DFT results

Formula, Case, Functional, Remark, Mean length of the stretching bonds [Å]
"Si(100)-(2×1) with coadsorbed OH and H (one pair per dimer, all OH along one edge of the dimer row)", "band of the Si-O stretch of OH bonded to Hf and Si (one mode per cell) at the reacting site after the step O-H* + HfCl4 → O-HfCl3* + HCl, in-plane cell area of 1.2 nm²", GGA-PBEsol, the product may have lower forms, 1.731